Simulation summary

monoclinic HfO2(010) between TiN(001) electrodes with 3.7 more O per nm², N atom (bonded to 6 Ti at 2.08 to 2.17 Å; 3.0 Å from the defect's centre; 2.1 Å into the electrode from the electrode's outer plane) at an N vacancy (4.2 Å into the electrode from the electrode's outer plane) in a stack
functional: DFT (r2SCAN)
remark: one small model of the interface
Bader charge of N (ground state): -1.85 e

Ir(111) with one fcc-bound O atom per four top-layer Ir atoms (2×2 periodicity), N atom (in H4NSi3; bonded to 3 Si, and to Ir of the surface) of reacted trisilylamine (split into H4NSi3 (on Ir and O) and 5 × H (on Ir)), surface coverage 0.98 nm⁻²
functional: r2SCAN on r2SCAN+rVV10 geometries
remark: other products may be lower
Bader charge of N (ground state): -2.08 e
Bader charge of N (with the core hole, counting its charge): -1.68 e
adsorbate's gain of Bader electrons with the core hole (which overstates the charge transfer): 0.88

wurtzite GaN (P63mc), As on N's site next to interstitial Ga, charge +1
functional: DFT (r2SCAN)
Bader charge of N (one atom 4.5 Å from the defect's centre): -1.60 e

NH₂- and NH-covered beta-phase Si₃N₄(101̄0) (4.5 and 4.5 per nm², respectively), N atom (in C6H18HfN3; bonded to 2 C and Hf; one of 3 alike) of the adsorbed product of the step N-H* + Hf(NMe2)4 → N-Hf(NMe2)3* + HNMe2, surface coverage 0.76 nm⁻²
functional: r2SCAN on r2SCAN+rVV10 geometries
remark: the product may have lower forms
Bader charge of N (ground state): -1.30 e
Bader charge of N (with the core hole, counting its charge): -1.20 e
adsorbate's gain of Bader electrons with the core hole (which overstates the charge transfer): 0.14
range of the initial-state N 1s shifts over the like atoms (highest less lowest): 0.30 eV

orthorhombic Hf0.5Zr0.5O2 between TiN(111) electrodes with 5.6 more O per nm², N atom (bonded to 6 Ti at 2.14 to 2.19 Å; 3.5 Å into the electrode from the electrode's outer plane that the polarization points towards) in a stack
functional: DFT (r2SCAN)
remark: one small model of the interface; the oxide has a head-to-head domain wall
Bader charge of N (ground state): -1.81 e

Ru(0001) surface with a 1/4 ML p(2×2) oxygen adlayer in hcp hollow sites, N atom (in H4NSi3; bonded to 3 Si, and to 2 Ru of the surface) of reacted trisilylamine (split into H4NSi3 (on O and Ru) and 5 × H (on Ru)), surface coverage 0.99 nm⁻²
functional: r2SCAN on r2SCAN+rVV10 geometries
remark: other products may be lower
Bader charge of N (ground state): -1.90 e
Bader charge of N (with the core hole, counting its charge): -1.59 e
adsorbate's gain of Bader electrons with the core hole (which overstates the charge transfer): 0.88

clean (100) facet of the cubic polymorph of TaN (distorted structure), surface N atom (bonded to 5 Ta; 0.6 Å below the surface's top heavy atom; one of 12 alike)
functional: r2SCAN on r2SCAN+rVV10 geometries
remark: the thin slab distorts; the surface is metastable, as it has a lower form
Bader charge of N (ground state): -1.73 e
Bader charge of N (with the core hole, counting its charge): -1.45 e
range of the initial-state N 1s shifts over the like atoms (highest less lowest): 0.26 eV

amorphous SiO₂ with a surface OH density of 4.1 nm⁻², N atom (in a molecule with no bond to the surface; bonded to 2 H and C; accepting an H bond from O) of intact adsorbed aniline, surface coverage 0.69 nm⁻²
functional: r2SCAN on r2SCAN+rVV10 geometries
remark: one small patch, and a learned potential made the glass; the surface is metastable, as it has a lower form
Bader charge of N (ground state): -1.27 e
Bader charge of N (with the core hole, counting its charge): -1.26 e
adsorbate's gain of Bader electrons with the core hole (which overstates the charge transfer): 0.11

wurtzite aluminum nitride, nearest-neighbor Mg_Al–O_N pair, charge state 0
functional: DFT (r2SCAN)
Bader charge of N (mean over 2 atoms 3.6 Å from the defect's centre): -2.40 e
Bader charge of N (mean over 2 atoms 3.9 Å from the defect's centre): -2.40 e
Bader charge of Al (mean over 2 atoms 4.0 Å from the defect's centre): 2.40 e

amorphous InGaZnO4 with 6.9 OH per nm², N atom (in C8H25N4Sn; bonded to 2 C and Sn; one of 2 alike) of reacted Sn(NMe2)4 (turned into C8H25N4Sn (with H from the slab, on Ga and O)), coverage 0.86 per nm²
functional: r2SCAN on r2SCAN+rVV10 geometries
remark: one small patch, and a learned potential made the glass; the surface is metastable, as it has a lower form; other products may be lower
Bader charge of N (ground state): -1.29 e
Bader charge of N (with the core hole, counting its charge): -1.19 e
adsorbate's gain of Bader electrons with the core hole (which overstates the charge transfer): 0.15
range of the initial-state N 1s shifts over the like atoms (highest less lowest): 0.17 eV

bare TiN(100), N atom (bonded to N and 5 Ti of the surface) of adsorbed atomic N, coverage 0.86 per nm²
functional: r2SCAN on r2SCAN+rVV10 geometries
remark: a bond of the surface opens
Bader charge of N (ground state): -1.22 e
Bader charge of N (with the core hole, counting its charge): -1.12 e
adsorbate's gain of Bader electrons with the core hole (which overstates the charge transfer): 0.91

gaseous bis(diethylamino)silane (SiH2(NEt2)2), N atom (bonded to 2 C and Si; one of 2 alike), free molecule
functional: r2SCAN on r2SCAN+rVV10 geometries
Bader charge of N (ground state): -1.57 e
Bader charge of N (with the core hole, counting its charge): -1.35 e

TaN(001)/a-HfO₂/TaN(001) stack with 4.8 extra O atoms per nm², N atom (bonded to 5 Ta at 2.15 to 2.36 Å; in the electrode's outer plane) in a stack
functional: DFT (r2SCAN)
remark: one small model of the interface; the stack has a lower, rebuilt form
Bader charge of N (ground state): -1.75 e

CuAl2 (I4/mcm), interstitial N, θ phase structure, 96-site supercell
functional: DFT (r2SCAN)
remark: leaves out electrons at density maxima between the atoms
Bader charge of N: -2.41 e

2H-tungsten diselenide, nearest-neighbor N_Se–P_Se pair, 2H polytype, at the measured lattice, charge 0, atom: N with 3 W at 1.98 to 2.01 Å, part of the defect
functional: DFT (r2SCAN)
Bader charge of N (ground state): -1.23 e

gaseous diisopropylamine (HNiPr2), N atom (bonded to H and 2 C), isolated molecule
functional: r2SCAN on r2SCAN+rVV10 geometries
Bader charge of N (ground state): -1.13 e
Bader charge of N (with the core hole, counting its charge): -1.16 e

uncovered (111) face of aluminum, N atom (bonded to 3 Al of the surface) of adsorbed atomic N, surface coverage 0.91 nm⁻²
functional: r2SCAN on r2SCAN+rVV10 geometries
Bader charge of N (ground state): -2.29 e
Bader charge of N (with the core hole, counting its charge): -1.78 e
adsorbate's gain of Bader electrons with the core hole (which overstates the charge transfer): 0.49

4H-SiC (P63mc), P on Si's site next to interstitial N, 4H polytype, charge 0, on the Si site with 4 C at 1.89 to 1.90 Å, atom: N with 1 C at 1.42 Å, 1 P at 1.57 Å and 1 Si at 1.98 Å, part of the defect
functional: DFT (r2SCAN)
Bader charge of N (ground state): -1.90 e

zinc-blende boron nitride, nearest-neighbor V_B–Hᵢ pair, charge state -2
functional: DFT (r2SCAN)
Bader charge of N (one atom 1.4 Å from the defect's centre): -2.05 e
Bader charge of N (mean over 3 atoms 1.8 Å from the defect's centre): -2.20 e
Bader charge of B (mean over 3 atoms 2.3 Å from the defect's centre): 2.20 e
Bader charge of B (mean over 5 atoms 2.5 Å from the defect's centre): 2.20 e
Bader charge of B (mean over 3 atoms 2.7 Å from the defect's centre): 2.20 e

Si0.5Ge0.5(100)-(2×1), with one H on each dimer atom, N atom (bonded to 3 C; one of 2 alike) of intact adsorbed 1,3-dimethylimidazol-2-ylidene, coverage 0.82 per nm²
functional: r2SCAN on r2SCAN+rVV10 geometries
remark: one random arrangement of the alloy; at best metastable, as a reacted form is lower; a bond of the surface opens; less sure, as electrons probably drifted into a level that the hole pulls down
Bader charge of N (with the core hole, counting its charge): -1.21 e
adsorbate's gain of Bader electrons with the core hole (which overstates the charge transfer): 0.39

IrAl (Pm-3m), interstitial N, another low site, N next to 4 Al and 2 Ir, 1.50 Å from the nearest ideal Ir site
functional: DFT (r2SCAN)
remark: the real crystal is probably full of vacancies, unlike this ideal one
Bader charge of N: -2.00 e
Bader volume of N: 10.4 Å³

uncovered (111) face of copper, N atom (bonded to 3 C; one of 2 alike) of intact adsorbed 1,3-dimethylimidazol-2-ylidene, surface coverage 1.14 nm⁻²
functional: r2SCAN on r2SCAN+rVV10 geometries
remark: the hole is probably overscreened in this small cell
Bader charge of N (with the core hole, counting its charge): -1.22 e
adsorbate's gain of Bader electrons with the core hole (which overstates the charge transfer): 0.70

Mo(110) with half a monolayer of O adsorbed at three-fold hollows in a (2×1) pattern, N atom (in NH2; bonded to 2 H, and to 2 Mo of the surface) of the adsorbed product of the step NH3 → NH2* + H* (NH3 dissociates at a bond to H), surface coverage 0.89 nm⁻²
functional: r2SCAN on r2SCAN+rVV10 geometries
remark: the product may have lower forms
Bader charge of N (ground state): -1.31 e
Bader charge of N (with the core hole, counting its charge): -1.28 e
adsorbate's gain of Bader electrons with the core hole (which overstates the charge transfer): 0.52

uncovered (111) face of rhodium, N atom (bonded to 2 C and Ta, and to Rh of the surface; one of 3 alike) of intact adsorbed Ta(NMe2)5, surface coverage 1.01 nm⁻²
functional: r2SCAN on r2SCAN+rVV10 geometries
remark: at best metastable, as a reacted form is lower
Bader charge of N (ground state): -1.13 e
Bader charge of N (with the core hole, counting its charge): -1.15 e
adsorbate's gain of Bader electrons with the core hole (which overstates the charge transfer): 0.73
range of the initial-state N 1s shifts over the like atoms (highest less lowest): 0.31 eV

bare RuAl(110), N atom (bonded to N, and to Ru of the surface) of intact adsorbed N2O, coverage 1.00 per nm²
functional: r2SCAN on r2SCAN+rVV10 geometries
remark: at best metastable, as a reacted form is lower
Bader charge of N (ground state): -0.40 e
Bader charge of N (with the core hole, counting its charge): -0.76 e
adsorbate's gain of Bader electrons with the core hole (which overstates the charge transfer): 0.91

clean monoclinic HfO₂(1̄11) slab, N atom (bonded to 2 H and N, and to Hf of the surface; donating an H bond to O) of intact adsorbed N2H4, surface coverage 0.76 nm⁻²
functional: r2SCAN on r2SCAN+rVV10 geometries
Bader charge of N (ground state): -0.88 e
Bader charge of N (with the core hole, counting its charge): -0.97 e
adsorbate's gain of Bader electrons with the core hole (which overstates the charge transfer): 0.24

CoSi₂(111) (bare, Si-Co-Si termination), N atom (bonded to 2 C and Si) of intact adsorbed SiH(NMe2)3, surface coverage 0.91 nm⁻²
functional: r2SCAN on r2SCAN+rVV10 geometries
remark: at best metastable, as a reacted form is lower
Bader charge of N (ground state): -1.58 e

niobium (No. 229), N diffusing interstitially, highest saddle point along the three-dimensional migration path, N with 4 Nb in its first coordination shell
functional: DFT (r2SCAN)
Bader charge of N: -1.59 e
Bader volume of N: 10.4 Å³

TaN(001)/a-Al₂O₃/TaN(001) stack with 4.8 extra O atoms per nm², N atom (bonded to 1 Al at 1.99 Å and 5 Ta at 2.19 to 2.28 Å; in the electrode's outer plane) in a stack
functional: DFT (r2SCAN)
remark: one small model of the interface; the stack has a lower, rebuilt form
Bader charge of N (ground state): -1.91 e

Si(100)-(2×1), with one Cl on each dimer atom, N atom (bonded to 3 C; one of 2 alike) of intact adsorbed 1,3-dimethylimidazol-2-ylidene, coverage 0.85 per nm²
functional: r2SCAN on r2SCAN+rVV10 geometries
remark: a bond of the surface opens
Bader charge of N (ground state): -1.32 e
range of the initial-state N 1s shifts over the like atoms (highest less lowest): 0.13 eV

beta-gallium oxide, nearest-neighbor N_O–Sn_Ga pair, charge 0, on the O site with 4 Ga at 1.87 to 2.07 Å and the Ga site with 6 O at 1.94 to 2.07 Å, atom: N with 3 Ga at 1.87 to 2.00 Å and 1 Sn at 2.06 Å, part of the defect
functional: DFT (r2SCAN)
Bader charge of N (ground state): -1.58 e

sinoite (disilicon dinitride oxide), nearest-neighbor V_Si–Hᵢ pair, charge -3, atom: N with 2 Si at 1.62 Å, 1.8 Å from the defect
functional: DFT (r2SCAN)
Bader charge of N (ground state): -2.21 e
change in the Bader charge of N (from the perfect crystal): 0.10 e